First-principles data

Crystal & Method & Remark & Result \\
\hline
cubic Co$_2$MnSi (110)/orthorhombic La$_3$TaO$_7$ (001) & r²SCAN+rVV10 & this method failed a lab check: work of separation & work of separation 1.38 J m⁻² \\
F-43m GaSb(110) on I-42d CuGaSe2(101) & r²SCAN+rVV10 & - & work of separation 0.628 J m⁻²; shortest nearest-neighbor distance across the interface 2.46 Å; interfacial dipole -0.157 eV \\
rhombohedral KLaS$_2$ (10$\bar{1}$4)/tetragonal CuInSe$_2$ (110) & r²SCAN+rVV10 & - & work of separation 0.548 J m⁻²; shortest nearest-neighbor distance across the interface 2.21 Å; interfacial dipole -1.32 eV \\
Im-3m Nb(110) on Pm-3m BaZrO3(100) & r²SCAN+rVV10 & this method failed a lab check: work of separation & work of separation 1.66 J m⁻² \\
cubic CoSi$_2$ (111)/hexagonal Hf$_2$S (0001), coincidence cell 2 & r²SCAN+rVV10 & - & work of separation 3.96 J m⁻²; shortest nearest-neighbor distance across the interface 2.56 Å; ΔΦ (CoSi$_2$ relative to Hf$_2$S) 0.635 eV \\
cubic ZrO$_2$ (110)/M'-GdTaO$_4$ (001) & r²SCAN+rVV10 & - & work of separation 1.98 J m⁻²; shortest nearest-neighbor distance across the interface 1.92 Å; interfacial dipole -1.07 eV \\
tetragonal Sn (110)/fluorite-type NiSi$_2$ (110), coincidence cell 3 & r²SCAN+rVV10 & - & work of separation 1.54 J m⁻²; shortest nearest-neighbor distance across the interface 2.54 Å; ΔΦ (Sn relative to NiSi$_2$) -0.209 eV \\
fcc Al (111)/rhombohedral Ba$_3$As$_2$O$_8$ (0001) & r²SCAN+rVV10 & this method failed a lab check: work of separation & work of separation 0.332 J m⁻² \\
bcc Ta (110)/cubic ZrOS (110) & r²SCAN+rVV10 & this method failed a lab check: work of separation & work of separation 2.53 J m⁻² \\
tetragonal TaMoN (001)/half-Heusler NbFeSb (100) & r²SCAN+rVV10 & this method failed a lab check: work of separation & work of separation 2.42 J m⁻² \\
cubic GaAs (110)/cubic MgSe (100) & r²SCAN+rVV10 & - & work of separation 0.521 J m⁻²; shortest nearest-neighbor distance across the interface 2.68 Å; interfacial dipole 0.958 eV \\
film of Cu (111) on Y$_2$O$_3$ (110) & r²SCAN+rVV10 & this method failed a lab check: a work of adhesion's change between two substrates & work of separation 1.13 J m⁻²; W$_{ad}$ (capped at 2γ_metal) 1.13 J m⁻²; equilibrium contact angle 113 deg \\
rhombohedral RbTmO$_2$ (10$\bar{1}$1)/tetragonal Si$_3$Ge (210) [diamond structure (310)] & r²SCAN+rVV10 & - & work of separation 1.47 J m⁻²; shortest nearest-neighbor distance across the interface 1.67 Å; interfacial dipole -4.95 eV \\
tetragonal Sn (110)/hexagonal VB$_2$ (10$\bar{1}$2), coincidence cell 3 & r²SCAN+rVV10 & - & work of separation 2.38 J m⁻²; shortest nearest-neighbor distance across the interface 2.60 Å; ΔΦ (Sn relative to VB$_2$) 0.706 eV \\
monoclinic Ta$_2$O$_5$ (100)/rhombohedral CaMgC$_2$O$_6$ (10$\bar{1}$1) & r²SCAN+rVV10 & - & work of separation 0.906 J m⁻²; shortest nearest-neighbor distance across the interface 2.24 Å; interfacial dipole 1.39 eV \\
cubic ZnS (100)/tetragonal Ca$_4$Sb$_2$O (001) & r²SCAN+rVV10 & - & work of separation 0.926 J m⁻²; shortest nearest-neighbor distance across the interface 2.54 Å; interfacial dipole 0.320 eV \\
hexagonal Ru$_7$B$_3$ (0001)/hexagonal Si$_3$N$_4$ (0001) & r²SCAN+rVV10 & this method failed a lab check: work of separation & work of separation 3.99 J m⁻² \\
cubic Ca (100)/orthorhombic Cr$_3$C$_2$ (001) & r²SCAN+rVV10 & - & work of separation 1.95 J m⁻²; shortest nearest-neighbor distance across the interface 2.86 Å; ΔΦ (Ca relative to Cr$_3$C$_2$) -1.95 eV \\
X$_1$-La$_2$SiO$_5$ (010)/cubic BAs (110) & r²SCAN+rVV10 & - & work of separation 0.740 J m⁻²; shortest nearest-neighbor distance across the interface 1.43 Å; interfacial dipole -1.40 eV \\
tetragonal La$_2$O$_2$Te (101)/monoclinic Ba$_3$As$_{14}$ (010) & r²SCAN+rVV10 & - & work of separation 0.509 J m⁻²; shortest nearest-neighbor distance across the interface 2.44 Å; interfacial dipole -1.84 eV \\
Fm-3m Rh(110) on Pnma Ca2Ge(011) & r²SCAN+rVV10 & this method failed a lab check: work of separation & work of separation 2.83 J m⁻² \\
fcc Ag (111)/hexagonal Ti (0001), coincidence cell 2 & r²SCAN+rVV10 & - & work of separation 3.07 J m⁻²; shortest nearest-neighbor distance across the interface 2.62 Å; ΔΦ (Ag relative to Ti) -0.240 eV \\
orthorhombic SrBi$_2$Ta$_2$O$_9$ (100)/cubic Mg$_2$Ge (111) & r²SCAN+rVV10 & - & work of separation 1.40 J m⁻²; shortest nearest-neighbor distance across the interface 1.96 Å; interfacial dipole 1.26 eV \\
rhombohedral As (0001)/tetragonal Fe$_2$B (101) & r²SCAN+rVV10 & - & work of separation 1.52 J m⁻²; shortest nearest-neighbor distance across the interface 2.10 Å; ΔΦ (As relative to Fe$_2$B) 0.192 eV \\